According to r2SCAN ΔSCF on r2SCAN+rVV10 geometries, a W atom (in F5W; bonded to 5 F, and to 2 O of the surface) of the adsorbed product of the step WF6 → WF5* + F* on clean m-HfO$_{2}$($\bar{1}$11) (adsorption density 0.76 nm⁻²) (remark: its lab check passed, but had no case like this; its calibration, in a metal, may not carry over; the product may have lower forms; less sure, as electrons probably drifted into a level that the hole pulls down; functionals disagree widely; less sure for a transition metal in a compound) has an E$_{B}$(W 4f7/2) (adsorbate-free surface E$_{vac}$ = 0, calibrated to one experimental line) of 42.44 eV.
At the RPBE ΔSCF on r2SCAN+rVV10 geometries level, a surface W atom (bonded to 10 W, and to S of the adsorbate; level with the adsorbate-free surface's top heavy atom; one of 3 alike) beside reacted SF4 (split into S (on W) and 4 × F (on W)) on clean W(110) (adsorption density 0.88 nm⁻²) (remark: its lab check passed, but had no case like this; other products may be lower) shows a BE(W 4f7/2) relative to the Fermi edge with single-line experimental calibration of 31.28 eV and a ΔBE(W 4f7/2) vs. the substrate peak of -0.12 eV.
At the r2SCAN ΔSCF on r2SCAN+rVV10 geometries level, a W atom (in Cl4W; bonded to 4 Cl, and to N of the surface) of the adsorbed product of the step WCl5 → WCl4* + Cl* on TiN(100) (clean surface) (adsorption density 0.86 nm⁻²) (remark: its lab check passed, but had no case like this; may be in another magnetic state; its calibration, in a metal, may not carry over; the product may have lower forms; less sure for a transition metal in a compound) shows a BE(W 4f7/2) relative to the Fermi edge with single-line experimental calibration of 31.85 eV.